First-principles data

According to r2SCAN+rVV10, the reaction O-H* + B(OEt)3 → O-B(OEt)2* + EtOH (first ligand exchange) on hydroxylated Al₂O₃(0001) of the α phase, with 15.3 bridging OH groups per nm² (periodic cell with a 1.37 nm² cross section) has a highest occupied level of the slab (before the step, relative to vacuum) of -5.57 eV, a lowest unoccupied level of the slab (before the step, relative to vacuum) of -0.60 eV and a change in the cell's outward dipole (at the transition state, from the surface before the step) of -0.10 e Å.

At the r2SCAN+rVV10 level, the reaction O-GaMe2* + iPrOH → O-GaMe(OiPr)* + CH4 (co-reactant's ligand exchange; following O-H* + GaMe3 → O-GaMe2* + CH4; the grafted Ga is bonded to one O and one OH of the surface) on α-cristobalite SiO₂(101) surface with 4.9 single silanol groups/nm² (periodic cell with a 1.63 nm² cross section) shows a highest occupied level of the slab (after the step, with any gaseous product gone, relative to vacuum) of -6.82 eV, a lowest unoccupied level of the slab (after the step, with any gaseous product gone, relative to vacuum) of -1.14 eV and a change in the cell's outward dipole (after the step, with any gaseous product gone, from the surface before the step) of 0.44 e Å.